Calculated properties

Mn<sub>8</sub>O<sub>21</sub> (space group P-1) was studied in r2SCAN+U, where its nearest-neighbour Mn–O distance equals 1.55 Å. C14H16N2O4 (space group Pc) was studied in r2SCAN+rVV10, where its nearest-neighbour H–O distance equals 1.04 Å, its nearest-neighbour C–H distance equals 1.08 Å, its nearest-neighbour C–O distance equals 1.22 Å, its nearest-neighbour C–N distance equals 1.34 Å and its closest C–C contact distance equals 1.38 Å.